formula & symmetry & case & functional & remark & result \\
\hline
a-HfO2 (6.7 OH/nm²) & - & methoxo(methyl)bis(methylcyclopentadienyl)hafnium adsorbed on a full inhibitor layer of acetic acid (bound by AcOH + OH* → C2H3O2* + H2O; 6.7 per nm²), surface cell area 1.19 nm² & HSE06-D3(BJ)//r2SCAN+rVV10 & not checked against measurements; one patch of a glass that a learned potential made & molecular adsorption energy (negative if bound) -0.93 eV \\
AlH(N(CH3)2) adsorbed on Al-terminated θ-CuAl2(001) & - & - & rev-vdW-DF2 & - & net Bader charge on the adsorbate 0.11 e; work function change on adsorption (one adsorbate per 1.46 nm²) -0.05 eV; highest harmonic wavenumber of the adsorbate 2992 cm-1 \\
vacancy-compensated Sr-doped HfO2 (monoclinic, P21/c) with 9.38% Sr on cation sites and 4.69% vacancies on O sites & - & zero pressure, one Hf29Sr3O61 SQS & r2SCAN meta-GGA & not checked against measurements; the polar phase is strongly distorted & energy relative to the polar Pca21 phase -58.9 meV per formula unit \\
reaction [Ba(H2O)9]²⁺ + HO2⁻ ⇌ [Ba(HO2)(H2O)8]⁺ + H2O in aqueous solution & - & ligand, in any protonation state: peroxide & ωB97M-V/SMD//B3LYP-D4 with no outer waters & this method missed its lab check; the method's mean absolute error on like measurements is 8.1 log units & log10 of the binding constant at 25 °C 3.2; standard Gibbs energy of reaction at 25 °C -18.3 kJ/mol \\
SiC & P63mc & 4H polytype, in shear on (11-22) along [-1-123], other stresses relaxed & r2SCAN meta-GGA & - & true shear stress (at 21% shear strain) 30.0 GPa; true shear stress (at 24.5% shear strain) 32.6 GPa; true shear stress (at 28% shear strain) 34.5 GPa; true shear stress (at 31.5% shear strain) 35.5 GPa; true shear stress (at 33.2% shear strain) 35.5 GPa; true shear stress (at 34.1% shear strain) 35.5 GPa \\
Si2N2O in the amorphous state & - & reaction Si-N + HF → Si-F + H-N of one molecule with one Si-N bond, pre-reactive complex, one site selected for low E_TS: d(Si–N) = 1.75 Å, CN(attacked Si) = 4 N, CN(leaving N) = 3 Si, angles to the bond 115° and 154° & r2SCAN+rVV10 & a learned potential made the glass & distance from the attacked Si to the leaving N 1.79 Å; distance from the attacked Si to the molecule's F 2.99 Å; distance from the molecule's F to the transferred H 0.98 Å; distance from the leaving N to the transferred H 1.63 Å \\
the reaction Co(tmeda)Cl2* + Al(N(CH3)2)2* → Co(tmeda)Cl* + Al(N(CH3)2)2Cl* on Al/Co-terminated CoAl(110) & - & tmeda: tetramethylethylenediamine & rev-vdW-DF2 & this method puts whole depositions too far uphill & reaction energy (each species adsorbed separately) -0.99 eV \\
an adlayer of atomic I on Al/Ir-terminated IrAl(110) & - & 1.02 nm² cell & r2SCAN+rVV10//rev-vdW-DF2 & not checked against measurements & mean formation energy per adsorbate (6.8 per nm², against I2(g)) -1.64 eV; mean formation energy per adsorbate (7.8 per nm², against I2(g)) -1.46 eV; mean formation energy per adsorbate (8.8 per nm², against I2(g)) -1.13 eV \\